F-passivated 2×1 Si(100) surface with each dimer atom capped by a single F, one impact of a neutral 35 eV Ar atom, incident along the normal, aimed at a point 0.1 Å from the highest atom, which is F, on a line that passes 0.11 Å from F 1.5 Å above the top and 0.60 Å from Si at the top, slab at 0 K, depths below the host's highest atom, negative above it by r2SCAN molecular dynamics (remark: one trajectory, not a mean) -> kinetic energy of the projectile (at 1 fs) 35.01 eV, kinetic energy of the projectile (at 6 fs) 34.86 eV, kinetic energy of the projectile (at 11 fs) 32.82 eV, kinetic energy of the projectile (at 16.6 fs) 19.67 eV, kinetic energy of the projectile (at 19.4 fs) 10.48 eV, kinetic energy of the projectile (at 32.2 fs) 0.75 eV